Q: What does HSE06 give for rhombohedral Ti2BiAgO6 in R3?
A: The calculated band gap is 3.8 eV.

Task: estimate the HSE06 result for Li3LuAt6 in P312.
Answer: calculated band gap 3.3 eV

Q: What does HSE06 give for monoclinic SnCd4HgCs2Se8 in C2/c?
A: The calculated band gap is 1.9 eV.

Task: estimate the HSE06 result for orthorhombic Ga2NaKSb8 in Pmn21.
Answer: calculated band gap 0.7 eV

Task: estimate the r2SCAN+U result for rhombohedral FeSmO3 in R3c (remark: 4f levels left out).
Answer: calculated band gap 2.8 eV
Experimentally, FeSmO3 (Pnma) has an optical gap of 2.06 eV.

Task: estimate the HSE06 result for monoclinic PrNa2IO6 in P21/c (remark: 4f levels left out).
Answer: calculated band gap 4.4 eV

Task: estimate the HSE06 result for Rb7Na3Er4(IO3)F21 in R3 (remark: 4f levels left out).
Answer: calculated band gap 6.4 eV

Task: estimate the HSE06 result for rhombohedral ScBiS3 in R3m.
Answer: calculated band gap 2.0 eV

Task: estimate the HSE06 result for Dy2Ti2O7 in P21 (remark: 4f levels left out).
Answer: calculated band gap 4.7 eV

Task: estimate the HSE06 result for tetragonal MgBi2O4 in P42/mbc.
Answer: calculated band gap 3.4 eV

Task: estimate the G0W0 with spin-orbit coupling result for tetragonal TiBaO3 in P4mm.
Answer: calculated band gap 3.5 eV
Measurements on it find a band gap of 3.3 eV (tetragonal).

Task: estimate the PBEsol result for cubic Laves phase Cr2Zr.
Answer: calculated band gap 0.0 eV

Q: What does HSEsol give for monoclinic HfP2O7 in P21/c?
A: The calculated band gap is 7.3 eV.

Q: What does HSE06 give for orthorhombic SnHgSe3 in C222?
A: The calculated band gap is 1.1 eV.

Task: estimate the HSE06 result for Zn2InOF5 in Cmmm.
Answer: calculated band gap 3.5 eV

Q: What does r2SCAN give for CsMgH3 in P63/mmc?
A: The calculated band gap is 3.7 eV.

Task: estimate the r2SCAN+U+rVV10 result for orthorhombic TiCu2O3 in Pmmn.
Answer: calculated band gap 1.2 eV

Q: What does r2SCAN+U give for rhombohedral ScMoB2O6 in R-3?
A: The calculated band gap is 3.5 eV.

Q: What does SCAN give for tetragonal Al2IrW4 in I4/mmm?
A: The calculated band gap is 0.0 eV.

Task: estimate the HSE06 result for hexagonal ZnMgO2 in P-6m2.
Answer: calculated band gap 3.0 eV
Experiment gives Mg0.5Zn0.5O (alloy) a band gap of 4.5 eV (film).

Task: estimate the r2SCAN result for BaSrV2O6 in P4/mmm.
Answer: calculated band gap 0.0 eV

Q: What does r2SCANh give for BN in F-43m?
A: The calculated band gap is 5.8 eV.
As measured, BN (F-43m) has a band gap of 6.4 eV (zincblende, 300 K, indirect).

Task: estimate the r2SCAN result for orthorhombic Zn8BeAs6 in Cmm2.
Answer: calculated band gap 0.3 eV

Task: estimate the HSE06 result for orthorhombic MnNd2BaSeS4 in Pnma (remark: 4f levels left out).
Answer: calculated band gap 2.0 eV